Calculated properties

diamond cubic Si, substitutional Pd (PdSi), charge +1, spin 1/2, about C3v symmetry, nucleus: Si with 4 Si at 2.35 to 2.36 Å, 5.85 Å from the atom with the most spin, mean of 3 alike by HSE (remark: the isotropic part lacks core polarization) → ²⁹Si isotropic hyperfine coupling constant -6.73 MHz, anisotropic HF interaction constant b for ²⁹Si (defined by A∥ = a + 2b) -1.65 MHz
4H-SiC (P6$_3$mc), O substituting for C (OC), 4H polytype, charge +1, spin 1/2, on the hexagonal site of C, about Cs symmetry, nucleus: Si with 4 C at 1.87 to 1.89 Å, 2.89 Å from the atom with the most spin, mean of 2 alike by r2SCAN on HSE06 geometries (remark: the isotropic part lacks core polarization) → ²⁹Si isotropic hyperfine coupling constant -40.5 MHz, anisotropic HF interaction constant b for ²⁹Si (defined by A∥ = a + 2b) -2.21 MHz